* α-cristobalite SiO2(101) with 4.9 single silanols per nm², band of the O-H stretch of hydrogen-bonded OH bonded to Si (one mode per cell) at the reacting site after the step Hf-O-H* + TiCl4 → Hf-O-TiCl3* + HCl (earlier: HfCl4 binds at O-H and loses Cl as HCl, then H2O replaces the grafted group's Cl with OH, releasing HCl (three times)), 1.6 nm² cell: r²SCAN+rVV10 (remark: the product may have lower forms) d$_{avg}$ of the bonds involved in the stretching mode 0.974 Å, bond-parallel Cartesian force constant k$_{∥}$ between the two bonded atoms 43.3 eV/Å², H···O H-bond distance 1.86 Å